DFT results

optB88-vdW predicts that Cu7Cd in Fm-3m (at a pressure of 20 GPa) has a density of states within about 0.2 eV of the Fermi level of 0.290 states/eV per atom. HSE06 hybrid DFT predicts that NbSnPtTe6 in R3 (remark: doubtful) has a density of states within about 0.2 eV of the Fermi level of 0.383 states/eV per atom. r2SCAN meta-GGA gives ZrRh4Au4 in I4/mmm a density of states within about 0.2 eV of the Fermi level of 0.913 states/eV per atom. DFT (PBEsol) gives Ni2AgCu3Al2 in R3m a density of states within about 0.2 eV of the Fermi level of 0.393 states/eV per atom. r2SCAN meta-GGA predicts that Sc2Sb2Se3Te3 in Imm2 has a density of states within about 0.2 eV of the Fermi level of 0.472 states/eV per atom. DFT-LDA gives CsTiI3 in P63/mmc (under biaxial strain of +2% in the (10-10) plane, other dimensions fixed) a density of states within about 0.2 eV of the Fermi level of 0.888 states/eV per atom, a spin polarisation near the Fermi level of 84.12 % and a largest spin moment on one atom of 1.207 μB. rVV10 predicts that Re3Se2Te4 in P-6m2 has a density of states within about 0.2 eV of the Fermi level of 0.831 states/eV per atom, a spin polarisation near the Fermi level of 29.50 % and a largest spin moment on one atom of 0.711 μB. vdW-DF gives LaFeSi3 in I4mm (-4.5% uniaxial strain along [110], other dimensions held) a density of states within about 0.2 eV of the Fermi level of 0.447 states/eV per atom. HSE06 hybrid DFT predicts that TiGa7 in Fm-3m ((001)-plane biaxial strain: -1%) has a density of states within about 0.2 eV of the Fermi level of 0.485 states/eV per atom, an energy relative to the unstrained cell of 0.704 meV/atom and a mean in-plane stress, positive in tension of -0.693 GPa. vdW-DF2 predicts that Y3NiZn2Al3 in P-62m (+2% uniaxial strain along [0001]) has a density of states within about 0.2 eV of the Fermi level of 0.745 states/eV per atom and a uniaxial stress, positive in tension of 0.646 GPa. r2SCAN meta-GGA predicts that Pd3Ni3Cd2 in Pmmm has a density of states within about 0.2 eV of the Fermi level of 0.757 states/eV per atom, a spin polarisation near the Fermi level of -58.66 %, a shear modulus (Hill average) of 49.36 GPa, a Young's modulus (Hill average) of 133.6 GPa, a largest spin moment on one atom of 0.764 μB and a Poisson's ratio (Hill average) of 0.353. DFT (PBEsol) gives In3AsSb2 in Cm (under uniaxial strain of +0.8% in the [010] direction) a density of states within about 0.2 eV of the Fermi level of 0.402 states/eV per atom.